Calculated properties

PBEsol run on Bi segregated at the Σ9 (221)[1-10] symmetric tilt grain boundary in fcc Au, one solute atom per 0.77 nm² (remark: the same calculation in r2SCAN missed its lab check) finished: segregation energy from a substitutional site in bulk Au (negative if bound) (most stable site) = -0.60 eV